Task: estimate the AM05 result for the (101) surface of Ge (space group I4/mmm) (10.3 Å film, hydrogen-capped).
Answer: IP 4.20 eV

Task: estimate the SCAN result for the (010) surface plane of monoclinic NaOH (5.1-Å-thick slab) (remark: doubtful: it includes the strain energy of another functional's geometry).
Answer: E_surf 0.60 J/m2

Q: What does DFT (PBEsol) give for the (100) surface plane of LaSbTe (space group P4/nmm) (11.1-Å-thick slab) (remark: doubtful: it includes the strain energy of another functional's geometry)?
A: The E_surf is 0.91 J/m2.

Task: estimate the PET-OMat-S (machine-learned potential) result for the (11-20) surface plane of ZrHf (space group P-6m2) (7.9-Å-thick slab).
Answer: E_surf 1.76 J/m2

Task: estimate the r2SCAN meta-GGA result for the (100) surface plane of RuCaO3 (space group Pnma) (5.5-Å-thick slab) (remark: doubtful: it includes the strain energy of another functional's geometry).
Answer: E_surf 1.63 J/m2

Q: What does r2SCAN meta-GGA give for neutral V_{Ti} in TiZr2N3 (space group P2/m) (24-atom simulation cell)?
A: The density of states N(E) averaged over approximately EF ± 0.4 eV is 0.309 states/eV per atom.

Task: estimate the r2SCAN meta-GGA result for the (001) surface plane of TiGeSi (space group C2/c) (10.7-Å-thick slab).
Answer: calculated band gap Eg 0.00 eV

Q: What does PET-OMat-S (machine-learned potential) give for Cu2Co (space group P-3m1)?
A: The E_f is 0.10 eV/atom.

Task: estimate the DFT (PBEsol) result for Ti2S3O (space group Amm2).
Answer: ρ 3.557 g/cm³, mean nearest-neighbour distance 2.166 angstrom, lattice constant a 3.254 angstrom, b-axis lattice constant 8.246 angstrom, cell length c 7.237 angstrom and average distance between O and its 3 nearest neighbours 1.964 angstrom

Task: estimate the rev-vdW-DF2 result for a two-dimensional crystal of SnGeSe4 (space group P2/m) (number of layers: 2) (remark: doubtful).
Answer: vacuum work function 5.91 eV

Task: estimate the r2SCAN meta-GGA result for the (010) surface plane of Al6P2As3Sb (space group Cm) (12.1-Å-thick slab).
Answer: mean nearest-neighbour distance 2.396 angstrom, extent of the slab's atomic coordinates along the surface normal 10.66 angstrom and smallest interatomic separation 2.294 angstrom

Task: estimate the DFT (PBEsol) result for Sn3HfSi2Ge2O16 (space group Pmm2).
Answer: harmonic mean of the directional hole effective masses 1.434 m0 and excess enthalpy over a mechanical mixture of Immm Sn2SiGeO8 and Immm Hf2SiGeO8 5.163 meV per atom

Task: estimate the MACE-MPA-0 (machine-learned potential) result for Pb3SnSi4C5Ge3 (space group Pm).
Answer: E_f 0.58 eV/atom

Q: What does PW91 give for a sheet of NbWS2Se2 (space group Cm) (2 layers)?
A: The density of states N(E) averaged over approximately EF ± 0.2 eV is 0.542 states/eV per atom.

Task: estimate the vdW-DF result for P_{Te} in MoSeTe (space group P63mc) (1 out of 8) (remark: doubtful: the moment doesn't fit the electron count, so bands are partly filled on this k-mesh).
Answer: net magnetic moment of the simulation cell (spin only) 0.676 μB and largest atomic spin magnetic moment 0.147 μB

Q: What does DFT-LDA give for the (010) surface of Ta2O5 (space group Cmmm) (19.4 Å film)?
A: The mean nearest-neighbour distance is 1.923 angstrom, the extent of the slab's atomic coordinates along the surface normal is 17.43 angstrom and the smallest interatomic separation is 1.872 angstrom.

Q: What does PBE+D3(BJ) give for the (110) surface plane of Si2N2O (space group Cmc21) (9.3-Å-thick slab)?
A: The electron affinity is 2.74 eV.

Task: estimate the DFT (PBE) result for neutral V_{Cl} (12-fold site) in PbCl2-type BaCl2 (24-atom simulation cell).
Answer: net magnetic moment of the simulation cell (spin only) 1 μB and largest atomic spin magnetic moment 0.022 μB

Task: estimate the r²SCAN+rVV10 result for a two-dimensional crystal of Janus SnSSe (space group P3m1) (1 ML).
Answer: cleaving energy 0.27 J/m2

Task: estimate the r2SCAN meta-GGA result for TiAsI (space group P3m1) (remark: doubtful: it includes the strain energy of another functional's geometry).
Answer: E_f -0.76 eV/atom

Q: What does rSCAN give for a two-dimensional crystal of WSeTe (space group P-3m1) (number of layers: 2)?
A: The calculated band gap Eg is 0.97 eV.

Q: What does DFT (PBEsol) give for neutral V_{S} in ZnHgSSe (space group R3m) (28-atom supercell, referenced to the pure elements)?
A: The E_f is 1.44 eV.

Q: What does DFT-LDA give for MoTi (space group Cmmm)?
A: The density of states N(E) averaged over approximately EF ± 0.2 eV is 1.222 states/eV per atom and the average Fermi velocity is 4.404 10⁵ m/s.

Q: What does PET-OMat-S (machine-learned potential) give for the (11-20) surface of CdPb (space group P-6m2) (10.2 Å film)?
A: The E_surf is 0.22 J/m2.

Q: What does SevenNet-l3i5 (machine-learned potential) give for Mo2Ta2CN (space group I-4m2)?
A: The lowest zone-centre optic mode frequency (negative when imaginary) is 97.22 cm⁻¹.

Q: What does PBE+U give for TiGe2O6 (space group C2) (remark: doubtful: it includes the strain energy of another functional's geometry)?
A: The excess enthalpy over a mechanical mixture of P3221 GeO2 and P3221 TiO2 is -5.906 meV per atom.

Q: What does DFT (PBE) give for the (11-20) surface of ferroelectric LiTaO3 (space group R3c) (10.3 Å film) (remark: doubtful: it includes the strain energy of another functional's geometry)?
A: The E_surf is 1.14 J/m2.

Q: What does DFT-LDA give for HfSnGe2O8 (space group P2/m)?
A: The effective mass of electrons is 0.25 m0.

Q: What does RPBE give for the (111) surface of K (space group Im-3m) (16.8 Å film) (remark: doubtful: the k-mesh, or the interpolation on it, may be too coarse)?
A: The vacuum work function is 2.00 eV.
In the lab, K (Im-3m) shows a work function of 2.2 eV (photoelectric).

Q: What does EAM (force field) give for Fe2CoNi (space group P4/mmm)?
A: The isotropic shear modulus μ (Hill approximation) is 46.36 GPa, the Hill-averaged Young's modulus is 125.3 GPa, the elastic stiffness constant C11 is 252.4 GPa, the elastic stiffness constant C12 is 39.53 GPa, the elastic stiffness constant C13 is 128.4 GPa and the elastic stiffness constant C33 is 167.5 GPa.

Q: What does HSEsol give for a sheet of Bi2Sb2S3Te3?
A: The electron affinity is 4.74 eV.

Task: estimate the DFT (PBE) result for the (110) surface of CsKSnCl6 (space group F-43m) (3.7 Å film).
Answer: IP 7.07 eV